1. pristine (111) facet of Cu, ordered monolayer of the phosphonic acid C6H2F5O3P (R-PO(OH)2 → RPO3H* + ½ H2, R = pentafluorophenyl), 1-molecule cell, 3.04 molecules/nm²: rev-vdW-DF2 (remark: this kind of calculation missed its lab check) monolayer thickness (top atom of the uncoated surface to top atom of the molecules, excluding H) 7.3 Å